Calculated properties

dissociation of adsorbed CCN into adsorbed C2 and N on the Ni/Si-terminated NiSi(111) surface | optB88-vdW//rev-vdW-DF2 (remark: the same calculation in rev-vdW-DF2 missed its lab check) | forward activation barrier from the adsorbed reactant 1.59 eV
amorphous Si3N4 with 4.3 NH2 and 4.3 NH per nm², reaction imidazole → N2C3H3* + H* (by N-H scission, opening one of the surface's Si-N bonds), 1.16 nm² cell, gas at 10 Pa | transition-state theory on rev-vdW-DF2//r2SCAN+rVV10 (remark: this method missed its lab check on sticking probabilities; its edge-sharing tetrahedra may be unusually reactive; one patch of a glass that a learned potential made; the slab has a lower form) | Arrhenius E_a of the reaction from the adsorbed state at 250 °C 0.96 eV | log k (base 10, k in s⁻¹) for the surface reaction from the adsorbed state at 250 °C 3.2 | log10(k_rev/s⁻¹) at 250 °C 5.6 | log10 of forward reaction events per site per second at 250 °C, disregarding the reverse reaction -1.9
(101) surface of α-cristobalite SiO2 with 4.9 NH2 groups per nm², band of the C-C stretch of CH3 bonded to C (mixed with the N-C stretch of CH3 bonded to N; 2 modes per cell) at the reacting site after the step N-H* + Hf(NEtMe)4 → N-Hf(NEtMe)3* + HNEtMe, 1.6 nm² cell | r2SCAN+rVV10 (remark: such values missed their lab check in r2SCAN+rVV10; one of several forms of this termination; the product may have lower forms) | intensity-weighted average harmonic wavenumber 1022 cm⁻¹
bare Si(100), with buckled dimers (p(2×2)), one impact of a neutral 25 eV He atom, incident along the normal, on a line that passes 1.79 Å from Si at the top and 0.84 Å from Si 1.4 Å below the top, slab at 0 K | RPBE on r2SCAN geometries (remark: not checked against measurements; a longer run might end differently; one trajectory, not a mean) | lasting energy change (of the relaxed slab holding the He and whatever left it, at rest, over the untouched slab and the free projectile) 2.50 eV
reaction MoO* → Mo* + O* on Mo(110) precovered with 10.7 O per nm², 1.12 nm² cell | RPBE//rev-vdW-DF2 (remark: the layer rearranges into a higher form than its reference, and a lower one may exist; an adsorbed state may be short-lived; the layer has a lower arrangement that the search missed; the saddle has no imaginary mode on a rigid slab) | forward activation barrier from the adsorbed reactant 1.07 eV
the reaction C2H5* → C2H4* + H* on Al-terminated RuAl(100) | r2SCAN+rVV10//rev-vdW-DF2 (remark: not checked against measurements) | ΔE_r (each adsorbed species calculated separately) 0.74 eV
GaN (wurtzite), Zn content 4.17% and Ti content 4.17% of cation sites, stress-free, one quasi-random Ga44Zn2Ti2N48 cell, lowest unconstrained path found for polarization reversal in 48 formula units | DFT-PBEsol (remark: not checked against measurements) | ferroelectric switching barrier 110.7 meV per formula unit
monoclinic HfO2, vanadium on the Hf site, net spin 1 μB at charge 0 and 2 μB at charge -1 | HISS | generalized coordinate change ΔQ, charge states 0/-1 2.10 amu^½ Å | max. atomic displacement, 0/-1 0.14 Å
single V atom on freestanding 1H-MoS2 monolayer with an S divacancy formed by removing the top and bottom S atoms of one column, where it lands, in a periodic sheet of 79 atoms | HSE06+rVV10 on r2SCAN+rVV10 geometries | highest occupied molecular orbital (HOMO) energy with respect to the vacuum on the atom's side of the sheet -5.76 eV | lowest unoccupied eigenvalue aligned to the electrostatic vacuum potential on the atom's side -4.27 eV
the reaction W((CH3)3CN)2(N(CH3)2)2* → W(CH3C(CH2)(CH3)N)((CH3)3CN)(N(CH3)2)2* + H* on W(110) | harmonic transition-state theory on r2SCAN+rVV10//rev-vdW-DF2 (remark: the same calculation in rev-vdW-DF2 missed its lab check on barriers) | log10 of the rate constant of the forward reaction in s⁻¹ at 200 °C 8.1 | log10 of the rate constant of the forward reaction in s⁻¹ at 300 °C 9.0 | log10 of the rate constant of the forward reaction in s⁻¹ at 400 °C 9.6 | log₁₀(k_−1/s⁻¹), reverse step, per site with θ = 1 for each reacting adsorbate, T = 300 °C 1.1 | log10 γ at 300 °C, γ = reaction probability per gas-surface collision 0.0
the reaction Si2H6* → SiH3SiH2* + H* on Si/Ti-terminated C54-TiSi2(131) (axes a < b < c) | optB88-vdW//rev-vdW-DF2 (remark: not checked against measurements; an adsorbate has partly split) | ΔE_r (each adsorbed species calculated separately) -0.45 eV
a-InGaZnO4 (cooling rate 270 K/ps), O atom (bonded to 1 In, 1 Ga and 1 Zn at 1.82 to 2.04 Å), defect-free, quenched sample 3 | DFT-r2SCAN (remark: such values missed their lab check; a learned potential made the glass) | C_Q(¹⁷O) 5.83 MHz | η_Q 0.49
electron ionization of gaseous CuF with loss of a neutral fluorine atom to leave Cu⁺ + 2e⁻ | ωB97M-V//ωB97X-D3(BJ) (remark: not checked against measurements) | thermochemical onset at 0 K 11.91 eV
monolayer WS2 on bilayer MoS2 with the bottom-to-top stacking sequence AbA CaC AcA, sites lettered from the bottom, anions in capitals, strained to a common lattice | DFT (LDA) (remark: not checked against measurements) | interlayer spacing between layers 1 and 2 from the bottom (nearest atomic planes) 2.894 Å | interlayer spacing between layers 2 and 3 from the bottom (nearest atomic planes) 2.936 Å
surface reaction Al(N(CH3)2)2(ads) + IrCl(CO)3(ads) → Al(N(CH3)2)2Cl(ads) + Ir(CO)3(ads) on Al/Ir-terminated IrAl(110) | r2SCAN+rVV10//rev-vdW-DF2 (remark: the same calculation in rev-vdW-DF2 missed its lab check; a lower path, on which other bonds change too, may exist; only an estimate, as no saddle converged) | E_a relative to separately adsorbed reactants 0.58 eV
In-substituted polar orthorhombic HfO2 with In on 6.25% of cation sites and 1.56% of the O sites vacant to compensate it, stress-free, one quasi-random Hf30In2O63 cell, uniform polarization reversal with the polar and spacer layers swapping roles | DFT-PBEsol (remark: the same calculation in r2SCAN+rVV10 missed its lab check; another path to the same state is lower; real films switch at far lower fields) | intrinsic coercive field from max. dE/dP along the path, forward switching 16.3 MV/cm | intrinsic E_c from the steepest slope of the path (backward) 16.1 MV/cm
gaseous BrO2, name: bromine dioxide | ωB97X-D3(BJ) | q_Hirshfeld(Br) 0.58 e | Hirshfeld charge q(O) per atom -0.29 e | Hirshfeld ρ_s(Br) 0.37 | Hirshfeld spin population on each O atom 0.31
reaction HCl + SiH(OSiH3)3 → H2 + SiCl(OSiH3)3 in aqueous solution, undissociated molecules at 1 mol/L in pure water, no explicit solvent | r2SCAN-D4/SMD//B3LYP-D4 (remark: checked against only a few measurements) | Gibbs free energy of reaction at 25 °C -82.1 kJ/mol
Pca2_1 Hf0.5Zr0.5O2:(Gd,Si) with 6.25% Gd and 3.12% Si on the cation sublattice and 1.56% charge-compensating V_O on the O sublattice, stress-free, one quasi-random Zr15Hf14Gd2SiO63 cell, uniform polarization reversal with the polar and spacer layers swapping roles | DFT-r2SCAN (remark: the same calculation in r2SCAN+rVV10 missed its lab check; includes an atom's hop to another site; real films switch at far lower fields) | intrinsic coercive field from max. dE/dP along the path, forward switching 7.2 MV/cm | intrinsic E_c from the steepest slope of the path (backward) 4.3 MV/cm
amorphous In-Ga-Zn oxide (In:Ga:Zn = 2:1:1), O atom (bonded to 1 In, 1 Ga and 1 Zn; 3.93 Å from the defect) at an O vacancy (charge +2; the missing O was bonded to 1 In, 2 Ga and 1 Zn; nearest metals Ga at 2.1 Å, Ga at 2.2 Å, In at 2.7 Å, Ga at 3.0 Å and Zn at 3.1 Å) | DFT-r2SCAN (remark: not checked against measurements; a learned potential made the glass; includes a lasting rearrangement of the glass; without the cell's charged background, about 0.2 eV higher per unit of positive charge; with the core hole its sign may differ) | initial-state chemical shift of the O 1s binding energy from its mean in the defect-free film -0.19 eV | initial-state O 1s core-level shift (CLS) from the same atom's binding energy in the pristine structure 0.34 eV
gas-phase reaction Si(CH3)3(N(CH3)2) + Si(OOH)(OSiH3)3 → Si(CH3)3(OOSi(OSiH3)3) + HN(CH3)2, second reactant: a molecular model of a hydroperoxide; surface modeled: silica | transition-state theory with Eckart tunneling on ωB97M-V//ωB97X-D3(BJ) (remark: not checked against measurements; part of the path wasn't followed, so the barrier may be higher; overstated, as the saddle lies below the reactants) | log₁₀ reaction probability per collision (100 °C, high-pressure limit) -8.2 | log₁₀ reaction probability per collision (200 °C, high-pressure limit) -8.4 | log₁₀ reaction probability per collision (300 °C, high-pressure limit) -8.5 | log₁₀ reaction probability per collision (400 °C, high-pressure limit) -8.5
anatase TiO2(101) following replacement of oxygen by bromine on the bare surface, 5.2 O/nm² removed and 2 Br added per O, 1.16 nm² cell | HSE06//r2SCAN+rVV10 (remark: a rebuilt layer, which a real surface needn't reach) | highest occupied state of the slab's upper half relative to the vacuum level -7.98 eV | LUMO energy of the top half of the slab with respect to the vacuum level -5.74 eV
N on O's site in amorphous In-Ga-Zn oxide (In:Ga:Zn = 2:2:1), at an O site originally bonded to In at 2.12 Å, Zn at 2.13 Å, In at 2.19 Å, In at 2.25 Å, Fermi level at the conduction band minimum, against ½N2 and ½O2 | HISS (remark: a learned potential made the glass; not checked against measurements, and a related check on crystals missed; one site in one model) | defect formation energy E^f[X^q] for q = +1 5.88 eV | defect formation energy E^f[X^q] for q = -1 3.46 eV
wurtzite GaN (space group P63mc), Si on N's site, net spin 1 μB at charge +2 and 2 μB at charge +1, in a metastable form at charge +2 | DFT-r2SCAN (remark: one charge is never the lowest (negative U); the same atoms are lower as another defect; such values missed their lab check) | energy released on relaxing charge state +2 from the equilibrium geometry of charge state +1 to its own 0.35 eV | Huang-Rhys parameter for charge state +2, from the relaxed geometry of charge state +1 8.7 | effective vibrational quantum ħΩ at charge +2 along the generalized coordinate Q between charge states +2 and +1 29 meV | energy released on relaxing charge state +1 from the equilibrium geometry of charge state +2 to its own 0.43 eV | Huang-Rhys parameter for charge state +1, from the relaxed geometry of charge state +2 9.6 | effective vibrational quantum ħΩ at charge +1 along the generalized coordinate Q between charge states +2 and +1 36 meV